{"compound": "tetragonal SrPd₄Sn₂", "space_group": "I4/mcm", "method": "r²SCAN", "shear modulus [GPa]": 23.7, "Young's modulus [GPa]": 66.2, "Poisson ratio": 0.40, "density [g/cm³]": 8.81, "hydrostatic bulk modulus [GPa]": 108, "universal anisotropy index": 0.45}
{"compound": "LaMgPd4Sb2", "space_group": "R-3m", "method": "r²SCAN", "shear modulus [GPa]": 27.7, "Young's modulus [GPa]": 76.2, "Poisson ratio": 0.37, "density [g/cm³]": 8.75, "hydrostatic bulk modulus [GPa]": 98.3, "universal anisotropy index": 0.66}
{"compound": "tetragonal BaIrGa", "space_group": "P4/nmm", "method": "r²SCAN+rVV10", "shear modulus [GPa]": 21.7, "Young's modulus [GPa]": 53.7, "Poisson ratio": 0.24, "density [g/cm³]": 8.46, "hydrostatic bulk modulus [GPa]": 25.3, "universal anisotropy index": 3.7}
{"compound": "orthorhombic Mg₄N₂S", "space_group": "Cmcm", "method": "r²SCAN", "shear modulus [GPa]": 60.4, "Young's modulus [GPa]": 152, "Poisson ratio": 0.25, "density [g/cm³]": 2.82, "hydrostatic bulk modulus [GPa]": 103, "universal anisotropy index": 1.2}
{"compound": "ZrRhCuSi2", "space_group": "I-4m2", "method": "r²SCAN", "shear modulus [GPa]": 77.3, "Young's modulus [GPa]": 203, "Poisson ratio": 0.31, "density [g/cm³]": 7.08, "hydrostatic bulk modulus [GPa]": 178, "universal anisotropy index": 0.36}
{"compound": "tetragonal C₁₂H₁₂Ag₂N₈Zn", "space_group": "P-42₁c", "method": "r²SCAN+rVV10", "shear modulus [GPa]": 10.6, "Young's modulus [GPa]": 27.6, "Poisson ratio": 0.30, "density [g/cm³]": 2.40, "hydrostatic bulk modulus [GPa]": 22.1, "universal anisotropy index": 0.56}
{"compound": "orthorhombic SrCuScTe₂S", "space_group": "Cmcm", "method": "r²SCAN", "shear modulus [GPa]": 32.9, "Young's modulus [GPa]": 81.9, "Poisson ratio": 0.24, "density [g/cm³]": 5.36, "hydrostatic bulk modulus [GPa]": 52.9, "universal anisotropy index": 0.14}
{"compound": "rhombohedral hafnium(IV) telluride", "space_group": "R-3m", "method": "r²SCAN+rVV10", "shear modulus [GPa]": 14.5, "Young's modulus [GPa]": 36.5, "Poisson ratio": 0.26, "density [g/cm³]": 7.56, "hydrostatic bulk modulus [GPa]": 23.4, "universal anisotropy index": 4.6}
{"compound": "orthorhombic Nb₂BC", "space_group": "Cmcm", "method": "r²SCAN", "shear modulus [GPa]": 171, "Young's modulus [GPa]": 424, "Poisson ratio": 0.24, "density [g/cm³]": 7.52, "hydrostatic bulk modulus [GPa]": 272, "universal anisotropy index": 0.24}
{"compound": "orthorhombic VRe₂O₉", "space_group": "Cmc2₁", "method": "r²SCAN+U+rVV10", "shear modulus [GPa]": 24.7, "Young's modulus [GPa]": 60.6, "Poisson ratio": 0.23, "density [g/cm³]": 5.27, "hydrostatic bulk modulus [GPa]": 34.4, "universal anisotropy index": 0.47}
{"compound": "cubic Au₇Zn", "space_group": "Fm-3m", "method": "r²SCAN", "shear modulus [GPa]": 15.5, "Young's modulus [GPa]": 45.1, "Poisson ratio": 0.45, "density [g/cm³]": 17.5, "hydrostatic bulk modulus [GPa]": 149, "universal anisotropy index": 0.76}
{"compound": "SrSnTeO6", "space_group": "P-31c", "method": "r²SCAN", "shear modulus [GPa]": 48.2, "Young's modulus [GPa]": 124, "Poisson ratio": 0.29, "density [g/cm³]": 5.43, "hydrostatic bulk modulus [GPa]": 88.2, "universal anisotropy index": 1.1}